[r²SCAN] tetragonal CuYP₂ (I4̄m2, No. 119): electronic DOS in a window of about ±0.2 eV centered on the Fermi energy = 0.208 states/eV per atom
[rVV10] TaNb3Se2 (P4mm), +3% biaxial strain in the (001) plane: computed VBM–CBM gap = 0.0 eV
[PBEsol] SiSn (R-3m): lowest Γ-point phonon frequency excluding acoustic modes (imaginary reported as negative) = 26.85 cm⁻¹
[revTPSS] monoclinic ReW₂TaP₄ (C2, No. 5) (remark: doubtful: it includes the strain energy of another functional's geometry): ΔEf = -0.5 eV/atom
[HSEsol] trigonal Zn₂Cd₃MgO₆ (P3m1, No. 156): computed VBM–CBM gap = 1.3 eV
[PBEsol] tetragonal Ag₂BaF₈ (I422, No. 97): unit-cell parameter a = 5.724 Å, volumetric mass density = 4.306 g/cm^3, mean nearest-neighbour (NN) spacing = 1.985 Å
[r2SCAN+D3(BJ)] rock-salt ZnO: volumetric mass density = 7.034 g/cm^3, mean nearest-neighbour (NN) spacing = 2.126 Å, unit-cell parameter a = 4.251 Å, ⟨dNN⟩ (Zn site, 2-fold coordination) = 2.126 Å [measured: density = 6.91 g/cm³ (rock salt), a = 4.28 Å (rock salt, high-pressure allotrope)]
[PET-OMat-S (machine-learned potential)] MgGa2SeS2Te (P1): shear sound speed (polycrystalline) = 2.206 km/s, Debye characteristic temperature from elastic data = 245.5 K
[PET-OMat-S (machine-learned potential)] hexagonal Au₃Mo (P6₃/mmc, No. 194): ΔEf = 0.4 eV/atom
[HSE06] monoclinic AlGaIn₂P₄ (Pm, No. 6), uniaxial strain ∥ [010]: -1%: lowest Γ-point phonon frequency excluding acoustic modes (imaginary reported as negative) = 58.21 cm⁻¹
[r²SCAN] cubic Cu₄ZnLa (F4̄3m, No. 216), at the lattice parameters of LaAuCu₄: mean nearest-neighbour (NN) spacing = 2.673 Å, ⟨dNN⟩ (Zn site, 16-fold coordination) = 3.031 Å
[r²SCAN] orthorhombic Ti₂O (Pnnm, No. 58), at the lattice parameters of Zr₂O: electronic DOS in a window of about ±0.2 eV centered on the Fermi energy = 0.592 states/eV per atom, intraband plasma frequency ωp (isotropic average) = 2.659 eV, orientation-averaged ρλ product = 21.11 10⁻¹⁶ Ω m²